formula & system & functional & remark & ⁶⁹Ga isotropic hyperfine coupling [MHz] & b(⁶⁹Ga) (axial hf term, A∥ = a + 2b) [MHz] \\
\hline
Ga1 N1 & Sb replacing Ga, charge +1, spin 1/2, about C3v symmetry, nucleus: Ga with 4 N at 1.94 to 1.98 Å, 7.34 Å from the atom with the most spin & PBEsol on HSE06 geometries & the isotropic part lacks core polarization & 12.1 & 0.32 \\
monoclinic Ga2O3 & Cr replacing Ga, charge 0, spin 3/2, on the Ga site with 6 O at a mean 2.00 Å, about Cs symmetry, nucleus: Ga with 6 O at 1.94 to 2.09 Å, 3.04 Å from the atom with the most spin, mean of 2 alike & r2SCAN on HSE06 geometries & the isotropic part lacks core polarization; in a test radical the isotropic part was over 25% off the all-electron value & 29.4 & 0.92 \\